DFT results

PBEsol on r²SCAN geometries gives interstitial nickel diffusion in HfC (Fm-3m) (remark: not checked against measurements) a barrier to long-range 3D migration of 1.22 eV and a solution energy at the highest saddle point, relative to bulk Ni of 6.17 eV.
hybrid DFT (HSE06) gives interstitial potassium diffusion in zinc-blende GaAs (path: the lowest for long-range travel, charge +1) a migration barrier of 1.29 eV.
PBEsol on r²SCAN geometries gives interstitial osmium diffusion in Pd<sub>2</sub>Si (P-62m) (remark: not checked against measurements; the whole cell distorts, so it may depend on the cell's size) an E<sub>m</sub> in the (001) plane of 2.45 eV, a barrier to long-range 3D migration of 3.33 eV, a solution energy at the highest saddle point, relative to bulk Os of 4.54 eV and a direct interstitial hopping barrier (no intermediate substitutional configuration) of 2.95 eV.
RPBE on r²SCAN geometries predicts that interstitial iron diffusion in MoP (P-6m2) (remark: not checked against measurements) has a diffusion barrier along [001] of 1.53 eV, a barrier to long-range 3D migration of 2.82 eV and a solution energy at the highest saddle point, relative to bulk Fe of 4.63 eV.
RPBE on r²SCAN geometries gives silicon vacancy hopping in NbSi<sub>2</sub> (P6<sub>2</sub>22) (self-diffusion) (remark: not checked against measurements; activation energies built on it missed their lab check) an E<sub>m</sub> in the (001) plane of 0.64 eV and an upper bound on the migration barrier for three-dimensional diffusion of 0.77 eV.
RPBE on r²SCAN geometries gives Cr migration by the vacancy mechanism in IrSi (Pnma) (on Ir's site, paired with a vacancy of Ir, axes b < a < c) (remark: not checked against measurements; activation energies built on it missed their lab check) a diffusion barrier along [010] of 2.82 eV, an upper bound on the migration barrier for three-dimensional diffusion of 2.87 eV and a maximum saddle-point energy of the dopant-moving jumps, with the lowest dopant–vacancy pair as zero of 2.87 eV.
optB86b-vdW on r²SCAN geometries gives Li migration by the vacancy mechanism in W (Pm-3n) (on W's site, paired with a vacancy of W) (remark: not checked against measurements) a diffusion barrier along [010] of 2.39 eV, an upper bound on the migration barrier for three-dimensional diffusion of 2.42 eV, a maximum saddle-point energy of the dopant-moving jumps, with the lowest dopant–vacancy pair as zero of 1.98 eV and a binding energy of the solute–vacancy pair (positive values mean binding) of 0.15 eV.
DFT (r2SCAN) predicts that interstitial sodium diffusion in NbC (Fm-3m) (remark: not checked against measurements; sensitive to the numerical settings) has a barrier to long-range 3D migration of 1.19 eV, a solution energy at the highest saddle point, relative to bulk Na of 10.54 eV and a direct interstitial hopping barrier (no intermediate substitutional configuration) of 0.86 eV.
DFT (PBEsol) predicts that interstitial carbon diffusion in Si<sub>2</sub>N<sub>2</sub>O (Cmc2<sub>1</sub>) (path: the lowest for long-range travel along one line, charge -2) (remark: not checked against measurements) has a migration barrier of 2.16 eV.
DFT (r2SCAN) predicts that interstitial manganese diffusion in Ta<sub>4</sub>N<sub>5</sub> (I4/m) (remark: not checked against measurements) has a barrier to long-range 3D migration of 4.86 eV and a solution energy at the highest saddle point, relative to bulk Mn of 6.09 eV.
RPBE predicts that Σ3 (111)[1-10] symmetric tilt grain-boundary diffusion of the substitutional Si–vacancy pair, vacancy on Rh sites, in CsCl-type RhAl (remark: not checked against measurements; a path might leave an antisite behind) has a migration energy barrier in the [1-10] direction of 1.76 eV, a migration energy barrier in the [11-2] direction of 1.76 eV, an excess migration barrier over bulk for the easiest direction of -1.33 eV and a migration barrier in the easiest direction minus the bulk's, plus the segregation energy of -3.91 eV.
RPBE on r²SCAN geometries gives interstitial zinc diffusion in CoSi<sub>2</sub> (Fm-3m) (remark: not checked against measurements) a barrier to long-range 3D migration of 2.52 eV and a solution energy at the highest saddle point, relative to bulk Zn of 4.12 eV.